According to DFT-r2SCAN, SnBaGe3 [#107] has an E_f of -0.2 eV atom⁻¹.
At the DFT-r2SCAN level, GeBr2 [#60] shows a lightest principal electron mass of 0.36 mₑ, an electron effective mass in the heaviest direction of 0.44 mₑ, a m*_DOS,e of 0.40 mₑ, a vertical energy gap from the conduction band edge to the next band up of 0.29 eV, a closest approach in energy of the next band to the lowest conduction band in the vicinity of the CBM of 0.16 eV and a hole effective mass in the lightest direction of 0.42 mₑ.
At the DFT-r2SCAN level, LaCs3I4Br2 [#81] shows an average volume per atom of 48 Å3/atom.
At the DFT-r2SCAN level, NbBiSr2O6 [#146] shows a high-frequency dielectric constant ε∞ of 4.49, a frequency of the lowest Γ-point optical mode of 50 1/cm and an ω_max(Γ) with LO–TO splitting of 767 1/cm.
According to perturbation theory for the dielectric response (r²SCAN), SrNaP [#189] has a high-frequency dielectric constant ε∞ used in the polaron model of 6.71.
According to G0W0 with spin-orbit coupling, SrBiO2I [Cmcm] has a theoretical band gap of 4.4 eV.
At the DFT-r2SCAN level, BaH2SI2 [Pnma] shows a G-modulus of 7 GPa and a Young's modulus (Y) of 18 GPa.
At the DFT (LDA) level, MnCl2 [#136] shows a 1/α at 30.4 nm (TDDFT) of 97.7 nm, a 1/α at 58.4 nm (TDDFT) of 10.4 nm, a 30.4 nm reflectivity calculated with time-dependent DFT of 0.31 %, a 58.4 nm reflectivity calculated with time-dependent DFT of 10.5 % and an attenuation length at λ = 30.4 nm normalized to its value at λ = 58.4 nm of 9.4.